{"formula": "an antiparallel bilayer of PtS2 midway between AbC AcB and AbC BaC stacking", "case": "at +2% biaxial strain, sites lettered from the bottom, anions in capitals", "xc": "DFT-LDA", "remark": "not checked against measurements", "energy relative to AbC AcB stacking [meV per unit cell]": 31.48, "interlayer spacing between the facing atomic planes [Å]": 2.727}